La8GeBi3Te4 (R-3m) by r2SCAN+rVV10 → Drude plasma frequency 3.41 eV, r.m.s. Fermi speed 6.19 ×10⁵ m/s, ρ·λ 26.7 ×10⁻¹⁶ Ω m², minimum plasma frequency 3.40 eV, maximum plasma energy ħω_p 3.43 eV, ρλ product along the best axis 26.6 ×10⁻¹⁶ Ω m²
Cs2CaHg2Se4 (C2/m) by r2SCAN+rVV10 → atomic volume 31.5 Å3/atom
Sn2CoLa4 (P21/m) by r2SCAN meta-GGA → elastic constant C11 67.4 GPa, elastic constant C12 24.8 GPa, elastic constant C13 40.2 GPa, elastic constant C22 63.9 GPa, elastic constant C23 26.6 GPa, elastic constant C33 89.5 GPa
RuLa6Br10 (P-1) by r2SCAN+rVV10 → hole effective mass at 18° from [111] 1.2 m0, hole effective mass at 11° from [1−10] 2.0 m0, valence-band hole effective mass at an angle of 20° to c 6.4 m0
CuSb2 (P-3m1) by r2SCAN+rVV10 → ΔEf 0.11 eV per atom
Ni5Co4Fe4 (I4/m) by r2SCAN meta-GGA (remark: metallic, and in good metals electrons carry most of the heat) → K/μ 2.41, longitudinal acoustic velocity 6.00 km/s, speed of sound (transverse waves) 3.10 km/s, mean acoustic wave velocity 3.47 km/s, Debye temp. 464 K, lower limit of lattice thermal conductivity 1.4 W/m·K
La2Pt3InGe4 (P-4m2) by r2SCAN meta-GGA → N(EF) including spin-orbit coupling 0.31 per eV per atom
Ga5Cu3Ca (Cmcm) by r2SCAN meta-GGA → reflectance at 450 nm 65 %, reflectance at 550 nm 65 %, reflectance at 633 nm 66 %, reflectance at 650 nm 66 %
YCrFeSi2 (I-4m2) by r2SCAN meta-GGA → G 83.0 GPa, E-modulus 205 GPa, lateral contraction ratio ν 0.24, theoretical density 5.30 g/cc, B 130 GPa, universal anisotropy index A^U 0.51
V2CrO6 (P-1) by r2SCAN+U → number of electrons in occupied 3d states per Cr atom 4.0, Cr 3d-band center vs. VBM (occupied states) -2.84 eV, number of electrons in occupied 3d states per V atom 3.0, V 3d-band center vs. VBM (occupied states) -4.38 eV, number of electrons in occupied 2p states per O atom 4.8, O 2p-band center vs. VBM (occupied states) -4.06 eV
Ba5GeSb2 (Pnma) by r2SCAN+rVV10 → avg. Bader vol. (Ba) 32.5 Å^3, avg. Bader vol. (Ge) 48.1 Å^3, avg. Bader vol. (Sb) 57.0 Å^3
MgCa4S5 (Immm) by r2SCAN meta-GGA → bulk modulus 64 GPa